Calculated properties

| compound | symmetry | method | remark | result |
|---|---|---|---|---|
| orthorhombic Y4Co19Ir | Amm2, #38 | r2SCAN | - | highest magnetic moment on any atom 1.96 μ_B; Js 1.09 T; Fermi-level spin polarization magnitude 67 %; energy by which FM order is favored over the best competing order 42 meV per magnetic atom |
| Mn3Be3C | Fd-3m | r2SCAN | - | highest magnetic moment on any atom 2.44 μ_B; Js 0.82 T; Fermi-level spin polarization magnitude 0.00 %; energy by which FM order is favored over the best competing order -16 meV per magnetic atom |
| NdFeC2 | Cc | r2SCAN | 4f moments left out | highest magnetic moment on any atom 1.67 μ_B; Js 0.00 T; Fermi-level spin polarization magnitude 0.00 %; energy by which FM order is favored over the best competing order -84 meV per magnetic atom |
| monoclinic V3O4 | C2/c, #15 | r2SCAN+U | - | highest magnetic moment on any atom 2.06 μ_B; Js 0.00 T; energy by which FM order is favored over the best competing order -157 meV per magnetic atom |
| monoclinic Y3ZrCr6Mn2Al6C6 | Cm, #8 | r2SCAN | - | highest magnetic moment on any atom 2.50 μ_B; Js 0.07 T; Fermi-level spin polarization magnitude 0.00 %; energy by which FM order is favored over the best competing order -38 meV per magnetic atom |
| monoclinic Sc5MgSi | P2/m, #10 | r2SCAN | - | highest magnetic moment on any atom 0.47 μ_B; Js 0.00 T; Fermi-level spin polarization magnitude 0.00 % |
| NaTlRhMo2O3(PO4)3 | P1 | r2SCAN+U | - | highest magnetic moment on any atom 0.82 μ_B; Js 0.08 T; energy by which FM order is favored over the best competing order 25 meV per magnetic atom |
| RaMn2N2 | Pnma | r2SCAN | - | highest magnetic moment on any atom 3.38 μ_B; Js 0.00 T; energy by which FM order is favored over the best competing order -285 meV per magnetic atom |
| orthorhombic Cd2CoO4 | Fddd, #70 | HSE06 | - | highest magnetic moment on any atom 3.09 μ_B; Js 0.00 T; energy by which FM order is favored over the best competing order -25 meV per magnetic atom |
| orthorhombic CsCuFe2Se3S | Imm2, #44 | r2SCAN | - | highest magnetic moment on any atom 3.44 μ_B; Js 0.00 T; energy by which FM order is favored over the best competing order -388 meV per magnetic atom |
| HfCrSn2 | Immm | r2SCAN | - | highest magnetic moment on any atom 3.30 μ_B; Js 0.00 T; Fermi-level spin polarization magnitude 0.00 %; energy by which FM order is favored over the best competing order -46 meV per magnetic atom |
| cubic Cu3Mg2GaO8 | P4332, #212 | r2SCAN | - | highest magnetic moment on any atom 1.04 μ_B; Js 0.00 T; energy by which FM order is favored over the best competing order -2 meV per magnetic atom |
| trigonal TiTaCr | P3m1, #156 | r2SCAN | the magnetic order is undecided | highest magnetic moment on any atom 0.80 μ_B; Js 0.10 T; Fermi-level spin polarization magnitude 5 %; energy by which FM order is favored over the best competing order 0.0 meV per magnetic atom |
| tetragonal Th2CoC2 | I4/mmm, #139 | r2SCAN | - | highest magnetic moment on any atom 1.46 μ_B; Js 0.00 T; Fermi-level spin polarization magnitude 0.00 %; energy by which FM order is favored over the best competing order -27 meV per magnetic atom |
| orthorhombic Mn3FePt2 | Cmmm, #65 | r2SCAN | - | highest magnetic moment on any atom 3.94 μ_B; Js 0.00 T; Fermi-level spin polarization magnitude 0.00 %; energy by which FM order is favored over the best competing order -123 meV per magnetic atom |
| BiFeInTe4 | P-1 | r2SCAN+rVV10 | - | highest magnetic moment on any atom 2.99 μ_B; Js 0.00 T; Fermi-level spin polarization magnitude 0.00 %; energy by which FM order is favored over the best competing order -18 meV per magnetic atom |
| NiNbF8 | P-1 | r2SCAN+U+rVV10 | the magnetic order is undecided | highest magnetic moment on any atom 0.97 μ_B; Js 0.09 T; energy by which FM order is favored over the best competing order 0.0 meV per magnetic atom |
| monoclinic V3AsSe3 | Cm, #8 | r2SCAN+rVV10 | - | highest magnetic moment on any atom 1.76 μ_B; Js 0.00 T; Fermi-level spin polarization magnitude 0.00 % |
| cubic Fe3Ni | Pm-3n, #223 | r2SCAN | - | highest magnetic moment on any atom 2.88 μ_B; Js 2.28 T; Fermi-level spin polarization magnitude 66 %; energy by which FM order is favored over the best competing order 215 meV per magnetic atom |
| trigonal Mn4Fe3Sb3 | P-3m1, #164 | r2SCAN+rVV10 | - | highest magnetic moment on any atom 4.10 μ_B; Js 0.15 T; Fermi-level spin polarization magnitude 21 %; energy by which FM order is favored over the best competing order -34 meV per magnetic atom |
| orthorhombic CuPdO2 | Cmme, #67 | r2SCAN+U | - | highest magnetic moment on any atom 0.65 μ_B; Js 0.00 T; energy by which FM order is favored over the best competing order -26 meV per magnetic atom |
| orthorhombic RbN | Pmmm, #47 | r2SCAN | - | highest magnetic moment on any atom 0.17 μ_B; Js 0.00 T; Fermi-level spin polarization magnitude 0.00 %; energy by which FM order is favored over the best competing order -15 meV per magnetic atom |
| monoclinic MgVCrCuZnSn | Cm, #8 | r2SCAN | - | highest magnetic moment on any atom 3.37 μ_B; Js 0.00 T; Fermi-level spin polarization magnitude 0.00 % |
| orthorhombic YCo2NiZn2 | Cmmm, #65 | r2SCAN | - | highest magnetic moment on any atom 1.65 μ_B; Js 0.00 T; Fermi-level spin polarization magnitude 0.00 %; energy by which FM order is favored over the best competing order -13 meV per magnetic atom |
| CaNb6Ga | Cmcm | r2SCAN | the magnetic order is undecided | highest magnetic moment on any atom 0.05 μ_B; Js 0.01 T; Fermi-level spin polarization magnitude 1 % |
| triclinic Mg2ScCr3O6(CO3)2 | P1, #1 | r2SCAN | the magnetic order is undecided | highest magnetic moment on any atom 2.30 μ_B; Js 0.00 T; energy by which FM order is favored over the best competing order -131 meV per magnetic atom |
| triclinic Sr2CuNiCoFeN4 | P1, #1 | r2SCAN | - | highest magnetic moment on any atom 2.95 μ_B; Js 0.00 T; Fermi-level spin polarization magnitude 100 % |
| tetragonal FeCoIr2 | I-4m2, #119 | r2SCAN | the magnetic order is undecided | highest magnetic moment on any atom 3.02 μ_B; Js 1.07 T; Fermi-level spin polarization magnitude 24 %; energy by which FM order is favored over the best competing order 6 meV per magnetic atom |
| tetragonal Mn7Ir4Pt | P-4m2, #115 | r2SCAN | the magnetic order is undecided | highest magnetic moment on any atom 3.82 μ_B; Js 0.00 T; Fermi-level spin polarization magnitude 0.00 %; energy by which FM order is favored over the best competing order -378 meV per magnetic atom |
| cubic Pb2Ni3O9 | I23, #197 | r2SCAN | the magnetic order is undecided | highest magnetic moment on any atom 0.08 μ_B; Js 0.07 T; Fermi-level spin polarization magnitude 56 % |
| triclinic IrVO3 | P-1, #2 | r2SCAN+U | the magnetic order is undecided | highest magnetic moment on any atom 0.91 μ_B; Js 0.23 T; Fermi-level spin polarization magnitude 11 %; energy by which FM order is favored over the best competing order 0.0 meV per magnetic atom |
| monoclinic CoGaSe3 | C2/c, #15 | r2SCAN+rVV10 | - | highest magnetic moment on any atom 2.22 μ_B; Js 0.00 T; energy by which FM order is favored over the best competing order -123 meV per magnetic atom |